- Ba1 In2 (space group No. 194): MACE-MPA-0 (machine-learned potential) bulk modulus K 30 GPa
- In4SSe3Te2 (space group R3m): EV93 calculated energy band gap 0.00 eV
- Ge4 Pb1 S1 Se4 (space group No. 160): r2SCAN electron effective mass m* 0.26 m₀
- ZnAl2GeN4 (space group I-42m): vdW-DF2 mean atomic volume 11.8 Å³ per atom
- C40 CrSi2, -3% biaxial strain in the (0001) plane, other dimensions held: BLYP strain energy 29.20 meV atom⁻¹, mean in-plane stress (negative in compression) -13.63 GPa
- CdI2-type SiS2 (space group No. 164), -0.5% uniaxial strain along [11-20]: BEEF-vdW strain energy 0.305 meV atom⁻¹, σ_uniaxial (tensile > 0) -0.901 GPa
- Ag2 Cl6 Zr1 (space group No. 148): LDA (remark: without LO-TO splitting) highest Γ-point phonon frequency 331 cm^-1
- Ge1 Si9 Sn2 (space group No. 156), +1.2% uniaxial strain along [0001]: HSE06 strain energy 1.840 meV atom⁻¹, σ_uniaxial (tensile > 0) 2.164 GPa
- Cu1 Mo1 Pt2 (space group No. 123): HSE06 electronic density of states near the Fermi level (within about 0.2 eV) 0.395 states/eV per atom, Fermi velocity averaged over the Fermi surface 6.853 10⁵ m/s
- Ba1 Ge1 Zn1 (space group No. 194), +2.4% biaxial strain in the (0001) plane: r2SCAN strain component in the direction normal to (0001) -1.698 %
- WMo8 (space group I4/mmm): r2SCAN lowest zone-center optical phonon frequency (negative if imaginary) 125.3 cm^-1
- Al1 B3 P4 (space group No. 8), +0.8% biaxial strain in the (010) plane: EV93 calculated minimum direct energy gap 1.032 eV
- Pb4MgS4Se (space group R-3m): PBEsol calculated density 7.169 g/cm³, mean nearest-neighbour distance 2.874 Å, a 4.092 Å, c 50.80 Å, average nearest-neighbor distance at the 6-coordinate Mg site 2.714 Å
- Mg1 Nb1 Pt2 (space group No. 123): HSEsol (remark: doubtful) electronic density of states near the Fermi level (within about 0.2 eV) 0.275 states/eV per atom, Fermi velocity averaged over the Fermi surface 8.110 10⁵ m/s
- Al2 Cu3 Y1 (space group No. 191): optB88-vdW mean atomic volume 16.3 Å³ per atom
- PbZn3Se2Te2 (space group Amm2): HSE06 calculated minimum direct energy gap 2.072 eV, directional harmonic mean hole mass ⟨1/mh*⟩⁻¹ 0.571 m₀